First-principles data

We ran r²SCAN on TiCo4Zn3 (space group I4/mmm) and found that its volume is 12 Å³/atom. We ran r²SCAN on NiPd3Au2 (space group Cmmm) and found that its net moment is 0.0 μB/atom.